## Sc₃InAl₃N₇ [Cm]
DFT (r2SCAN) results
lattice parameter a: 9.610 angstrom
b lattice parameter: 4.415 angstrom
lattice parameter c: 6.860 angstrom